Calculated properties

crystal & space group & case & functional & remark & result \\
\hline
Al$_{3}$Sc & Pm$\bar{3}$m, cubic & L1₂ structure, superimposed hydrostatic tension of 2 GPa, [111] tension, other stresses relaxed, stress and strain relative to the dilated cell & DFT (r2SCAN) & not checked against measurements & theoretical tensile strength, taken at the first true-stress peak 14.2 GPa; critical engineering strain ε$_{c}$ at peak tensile stress 17.5 % \\
wurtzite GaN & P63mc & Fe on Ga's site next to interstitial N, net spin 4 μB at charge +2 and 3 μB at charge +1 & r2SCAN + one-dimensional multiphonon theory with HSE06 coupling & the spin is unsure; may be a broken-symmetry spin state; one charge would lose its carrier to a band; from an extrapolated curve; other routes probably dominate; such values missed their lab check badly, and real capture can be far faster & direct multiphonon-emission cross section for conduction-band electron capture at 300 K, q = +2 3.6e-22 cm² \\
HfO$_{2}$ & Pca2$_{1}$, orthorhombic & polar orthorhombic, axes b < c < a, uniaxial tension along [010], other stresses relaxed & DFT (r2SCAN) & - & lateral strain normal to both the tensile axis and [100] at 1% elongation -0.2 %; lateral strain normal to both the tensile axis and [100] at 2.5% elongation -0.6 %; lateral strain normal to both the tensile axis and [100] at 5% elongation -1.2 %; lateral strain normal to both the tensile axis and [100] at 7.5% elongation -1.7 %; lateral strain normal to both the tensile axis and [100] at 10% elongation -2.3 %; lateral strain normal to both the tensile axis and [100] at 12.5% elongation -2.9 % \\
diffusion of the pair of substitutional Cr and a vacancy on Ni sites along the Σ3 (111)[1-10] symmetric tilt grain boundary in CsCl-type NiAl & - & - & RPBE & not checked against measurements; a path might leave an antisite behind; a lower path may exist & migration energy barrier in the [1$\bar{1}$0] direction 2.27 eV; migration energy barrier in the [11$\bar{2}$] direction 2.27 eV; minimum migration barrier over directions, relative to the bulk value -0.21 eV; migration barrier in the easiest direction minus the bulk's, plus the segregation energy -0.66 eV \\
H-covered Ge(111) & - & neutral Te atom on Ge's site, 1.25 nm² cell & r2SCAN+rVV10 & includes a rearrangement of the surface & mean Te–host bond length d$_{avg}$ at a site in the second atomic layer 2.70 angstrom; mean Te–host bond distance with Te in the 3rd atomic layer 2.68 angstrom \\
reaction Ru(chd)(CO)3* → Ru(chd)(CO)2* + CO* on Al-terminated RuAl(100) precovered with 1.9 CH3CH(CH2)CH3 per nm² & - & 1.61 nm² cell, chd: 1,3-cyclohexadiene & harmonic transition-state theory on r2SCAN+rVV10//rev-vdW-DF2 & the same calculation in rev-vdW-DF2 missed its lab check on clean surfaces' barriers; any barrier to entering the layer is left out; DFT didn't follow the whole path; may be too fast, as any rise to the separated fragments isn't counted & log10 of the reactive sticking coefficient at 300 °C, neglecting site blocking by the layer 0.0 \\
clean α-quartz SiO$_{2}$(0001), reconstructed with Si–O–Si bridges & - & C atom (bonded to 3 H and Al; one of 2 alike) of intact adsorbed AlMe2Cl, coverage 0.70 × 10¹⁴ cm⁻² & r2SCAN ΔSCF on r2SCAN+rVV10 geometries & not checked against measurements & C 1s binding energy shift relative to C bonded to 3 H and Al in gas-phase AlMe2Cl -1.43 eV; ΔE$_{i}$ of the C 1s level w.r.t. C bonded to 3 H and Al in gaseous AlMe2Cl -0.68 eV; final-state relaxation contribution to the C 1s BE shift with respect to the C atom bonded to 3 H and Al in the gas-phase dimethylaluminum chloride molecule -0.75 eV \\
adsorbate-free W(110) & - & Cl atom (bonded to Si, and to W of the surface) of intact adsorbed SiH2Cl2, coverage 0.88 × 10¹⁴ cm⁻² & r2SCAN+rVV10 & at best metastable, as a reacted form is lower & internuclear distance of the chlorine-silicon bond 2.24 angstrom; chlorine–tungsten bond distance to the surface 2.61 angstrom; height above the topmost non-hydrogen atom of the adsorbate-free surface 2.7 angstrom \\
near-interface V_O, a-Al$_{2}$O$_{3}$ on bixbyite In$_{2}$O$_{3}$(001) & - & 3.1 Å deep in the a-Al$_{2}$O$_{3}$ layer measured from interface 2, bonded to 3 Al & TASK & one site in one model; shallow levels aren't counted; a lower structure may be missing & energetically favored defect charge across the full bandgap of bixbyite In$_{2}$O$_{3}$ 2 e \\
W replacing Zn, plus added H, near the interface of an amorphous Al$_{2}$O$_{3}$ layer on amorphous InGaZn$_{4}$O$_{7}$ & - & 0.0 Å from interface 1 on the amorphous Al$_{2}$O$_{3}$ side & HISS & one site in one model; the passivant doesn't stay bonded at the defect; its depth differs with its charge; not checked against measurements & detachment energy of hydrogen as a free atom, with the charge state staying at +4 2.90 eV; detachment energy of hydrogen as a free atom, with the charge state staying at +3 2.56 eV; detachment energy of hydrogen as a free atom, with the charge state staying at +1 1.69 eV; binding energy with respect to atomic H (positive = exothermic binding) at E$_{F}$ = E$_{V}$ of amorphous InGaZn$_{4}$O$_{7}$ 5.00 eV; energy gain on capture of a free H atom (positive if bound), Fermi level at the centre of the a-InGaZn$_{4}$O$_{7}$ gap 3.30 eV \\
A-type La$_{2}$O$_{3}$ & - & O interstitial neighboring La-site Zr, charge +2, spin 1/2, about C1 symmetry, nucleus: La with 7 O at 2.34 to 2.74 Å, 4.76 Å from the atom with the most spin & r2SCAN on HSE06 geometries & the isotropic part lacks core polarization & ¹³⁹La isotropic hyperfine coupling constant 13.6 MHz; anisotropic ¹³⁹La hyperfine coupling constant b (A∥ = a + 2b) 4.88 MHz \\
Br-adsorbed Ir(100) (θ = 10.2 Br/nm², initially adsorbate-free surface) & - & reaction Br(g) → Br(surface), 1.18 nm² surface cell & r2SCAN+rVV10 & this method missed its lab check & average ΔE of reaction over the coverage range from zero to the present coverage -2.82 eV \\
Al2O3 on Ge(001) & - & Ge atom (bonded to 1 N at 1.92 Å and 3 Ge at 2.49 to 2.57 Å; bonded to the added N; 1.8 Å into the Ge from the interface) at a Ge dangling bond (backed by three Ge) with N in place of the Ge (charge -2; 1.2 Å into the Ge from the interface) in a stack & HSE06 ΔSCF & atoms' shifts narrowly missed their lab check; one small model of the interface & ΔBE(Ge 2p) vs. the interior mean of defect-free Ge -0.52 eV \\
NbSi$_{2}$ & P6$_{2}$22, hexagonal & Nb-site Sn & DFT (r2SCAN) & not checked against measurements & solution energy of Sn relative to bulk Sn and bulk Nb 5.50 eV \\
layered Ruddlesden-Popper perovskite Sr$_{5}$Ti$_{4}$O$_{13}$ & - & (001) film clamped to the lattice of LaNiO3, space group Ccce & HSE06 on r2SCAN+rVV10 geometries & not checked against measurements & computed E$_{g}$ 3.60 eV \\
C & Fd$\bar{3}$m, cubic & interstitial H atom neighboring Mg at a substitutional site, μ$_{tot}$(q = +1) = 2 μB, μ$_{tot}$(q = 0) = 1 μB & DFT (r2SCAN) & - & generalised configuration coordinate offset ΔQ between the +1 and 0 charge states 0.68 amu^½ Å; ΔR$_{max}$ between charge states +1 and 0 0.34 angstrom \\